First-principles data

DFT (r2SCAN) run on Sc3NiCu2 [Cmmm], (010) surface, 6.7 Å film finished: surface energy per unit area = 1.43 J/m2
DFT (PBEsol) run on AlNiPt2Co2(110) slab [P4mm, tetragonal], film thickness 5.7 Å finished: magnetic moment per atom = 0.66 μB/atom
SevenNet-l3i5 (machine-learned potential) run on Mo3NbSe8 [P-6m2, hexagonal], Se-site P (site 2 of 4), 1 of 24 replaced (remark: doubtful: it includes the strain energy of another functional's geometry) finished: substitution energy E_sub = 0.48 eV
DFT (r2SCAN) run on Pb5CdSe3Te3 [P3m1], Sb substituting for Te (site 3 of 3), 1 in 12 finished: substitution energy E_sub = 1.56 eV
r2SCAN+D3(BJ)-ATM+SOC run on ordered InSe0.5S0.5 [P63mc, hexagonal], two-dimensional crystal, 4L finished: electron effective mass = 0.19 m_e
hybrid DFT (HSE06) run on ordered Mg0.25Cd0.5Zn0.25Se [P-42m, tetragonal] finished: length of lattice vector a = 5.986 Å, c-axis length = 5.981 Å
DFT (r2SCAN) run on CoC4N2H4Cl2 [Cmmm] finished: magnetic moment per atom = 0.23 μB/atom
DFT (PBEsol) run on Al2Ir2La, slab model of the (100) surface, ~8 Å thick, indexed on the ordered crystal's axes finished: length of lattice vector a = 4.262 Å, unit-cell parameter b = 10.20 Å, ⟨dNN⟩ = 2.573 Å, height difference Δz between the highest and lowest atoms = 6.791 Å
DFT (r2SCAN) run on ordered Sn1.5GeSi0.5C [Pm, monoclinic] finished: crystal density = 5.362 g/cm3, ⟨dNN⟩ = 2.114 Å, length of lattice vector a = 6.377 Å, unit-cell parameter b = 3.854 Å, c-axis length = 6.974 Å, cell angle beta (conventional cell) = 90.03 deg
DFT (r2SCAN) run on Au4Co16Ti3Sc [P-43m, cubic] (remark: doubtful) finished: ΔEf = -0.18 eV atom⁻¹
hybrid DFT (HSE06) run on Pd2FeO6, Pd-site Ni in a sheet, 1 of 8 replaced (remark: doubtful: it includes the strain energy of another functional's geometry) finished: substitution energy E_sub = -1.96 eV
r2SCAN+rVV10 run on IrAsTe [P213], (001) surface, 15.4 Å film finished: surface energy per unit area = 1.41 J/m2
hybrid DFT (HSE06) run on YLa3O6 [P-6m2, hexagonal] finished: calculated maximum gap around the Fermi energy = 2.874 eV, calculated energy gap between occupied and unoccupied states = 2.874 eV
MEAM (force field) run on MnCo3 [I4/mmm], (100) surface, 5.2 Å film finished: surface energy per unit area = 2.00 J/m2
EAM (force field) run on PtCoW2(100) slab [I4/mmm, tetragonal], film thickness 3.8 Å finished: surface energy per unit area = 2.42 J/m2
DFT (r2SCAN) run on CaGa3Al [I4mm] finished: length of lattice vector a = 4.343 Å, c-axis length = 10.70 Å